First-principles data

## Ba2WGaO6 (space group Fm-3m, no. 225)
PET-MAD-S 1.6 (machine-learned potential) results
remark: without LO-TO splitting
highest optical phonon frequency at Γ: 723 cm-1